Simulation summary

According to TPSS, the ordered PbS<sub>0.5</sub>Se<sub>0.5</sub>(11-20) surface [P3m1, trigonal] (4.2 Å thick film) has an IP of 4.73 eV.